DFT results

* monoclinic Ni2WTiSi2 [P21/m, no. 11], (100) surface, 12.1-Å-thick slab: HSE06 hybrid DFT computed band gap 0.00 eV
* monoclinic InZnAgTe3 [Cm, no. 8], (010) surface, 6.7-Å-thick slab: HSE06 hybrid DFT computed band gap 1.75 eV
* cubic Ni2Si [Fm-3m, no. 225], (111) surface, 15.2-Å-thick slab: DFT (PBEsol) computed band gap 0.00 eV; vs measured: bulk Ni2Si (Pnma): band gap = 0 eV (metallic, no gap)
* tetragonal WSi [P4/nmm, no. 129], (110) surface, 11.2-Å-thick slab: HSE06 hybrid DFT computed band gap 0.00 eV